Calculated properties

According to TASK, interstitial O near the interface of amorphous HfO2 on amorphous In2O3 (1.7 Å into the amorphous HfO2 from interface 2, bonded to 2 In + 1 O at charge +2, bonded to 2 Hf + 1 In at charge -2) (remark: one site in one model; a metastable level in HSE06; the defect moves or rebonds away from this site; not converged with the cell's size; the same calculation in HSE06 missed its lab check) has a transition level above valence band of amorphous In2O3 (0/-1) of 1.73 eV.